Simulation summary

r²SCAN run on Mg at the fcc Rh Σ5 (210)[001] symmetric tilt GB, solute concentration at the boundary of 1 atom/0.81 nm² (remark: not checked against measurements; the host has moments that may be an artifact) finished: free-surface segregation energy from a substitutional site in bulk Rh (negative if bound) (solute at its most stable site on either fracture surface) = -1.19 eV